Computed values

We ran r2SCAN with spin-orbit coupling on SbTeI (C2/m) and found that its VBM spin splitting (r2SCAN) is 0.000 meV, its Rashba parameter at the VBM (r2SCAN) is 0.00 eV Å, its conduction-band-edge spin splitting calculated with r²SCAN is 0.000 meV, its α<sub>R</sub> (CBM, r2SCAN) is 0.00 eV Å and its valley splitting Δ<sub>v</sub> of the valence band edge at the r²SCAN level is 0.000 meV.
When BaCaSn (Pnma) is calculated with r2SCAN with spin-orbit coupling, the VBM spin splitting (r2SCAN) is 0.000 meV, the Rashba parameter at the VBM (r2SCAN) is 0.00 eV Å, the conduction-band-edge spin splitting calculated with r²SCAN is 0.000 meV, the α<sub>R</sub> (CBM, r2SCAN) is 0.00 eV Å and the valley splitting Δ<sub>v</sub> of the valence band edge at the r²SCAN level is 0.000 meV.